Q: What does GFN1-xTB (tight binding) give for ordered Ge₀.₇₅Si₀.₂₅ in No. 156 (-1.5% axial strain along [0001] at fixed cross-section)?
A: The strain energy per atom is 2.422 meV/atom and the uniaxial stress (tension positive) is -2.192 GPa.